{"compound": "orthorhombic Y₃O₄Br", "space_group": "Cmcm, orthorhombic", "system": "Cl dopant on an O site, Wyck. 4c, x/a = 0, y/b = 0.57, z/c = 0.25", "method": "r2SCAN with HSE06 band edges", "remark": "further charges may be stable", "unpaired electron count at charge +1": 0.00, "unpaired electron count at charge 0": 1, "unpaired electron count at charge -1": 0.00}
{"compound": "monoclinic RuPSe", "space_group": "P2₁/c, monoclinic", "system": "N dopant on a Se site", "method": "HSE06 hybrid DFT", "(1+/0) thermodynamic transition level above the valence band edge [eV]": 0.14, "donor ionization energy (1+/0) [eV]": 0.67}
{"compound": "rhombohedral Ag₂Cd₃P₁₀", "space_group": "R3m, rhombohedral", "system": "N dopant on a P site, 9b site (0.18, 0.82, 0.24), under growth conditions most favorable to the defect", "method": "r2SCAN with HSE06 band edges", "ΔE_f(q = +2) with the Fermi energy at the VBM [eV]": 2.43, "ΔE_f(q = 0) with the Fermi energy at the VBM [eV]": 1.63, "ΔE_f(q = -1) with the Fermi energy at the VBM [eV]": 3.42, "ΔE_f(q = -2) with the Fermi energy at the VBM [eV]": 5.41}
{"compound": "RhAu2Zn3", "space_group": "P4/mmm", "system": "(001) surface, ending in Zn over Rh and, on the other side, ending in Au over Zn and Au", "method": "r2SCAN meta-GGA", "γ_avg [J/m^2]": 0.99, "average of the principal surface stresses (mean of both faces, tension positive) [N/m]": 1.1}
{"compound": "orthorhombic V₃CP", "space_group": "Cmcm, orthorhombic", "system": "dilute Ba solute", "method": "r2SCAN meta-GGA", "remark": "it replaces P", "dissolution enthalpy under solute-saturated conditions [eV]": 6.60, "relaxation volume ΔV_rel [Å³ per solute atom]": 19.3}
{"compound": "stannite-type Cu₂HgSnTe₄", "system": "(001) facet, terminated by half a plane of Cu, with 2 Te beneath", "method": "r2SCAN+rVV10", "change in distance of the outermost Cu atoms from the slab midplane on relaxation [Å]": -1.29}
{"compound": "Sc6WO12", "space_group": "R-3", "method": "r2SCAN with HSE06 band edges", "remark": "only lower bounds", "Fermi-level limit for hole doping measured upward from the top of the valence band [eV]": 1.87, "n-type Fermi-level limit below the conduction band edge [eV]": 0.69}
{"compound": "orthorhombic BaAg", "space_group": "Pnma, orthorhombic", "system": "(100) facet, Ba-terminated, with Ag beneath", "method": "r2SCAN meta-GGA", "work function Φ [eV]": 2.1}